Compound  Case  Method  Bond length from Zn to the ligand's carbonyl O [Å]  Shortest Zn–Ow bond distance [Å]  d_max(Zn–OH2) [Å]
aqueous [Zn(CH4N2O)(H2O)5]²⁺  octahedral, singlet, ligand bound by 1 carbonyl O; ligand, in any protonation state: urea  B3LYP-D4/C-PCM with no outer waters  2.046  2.130  2.163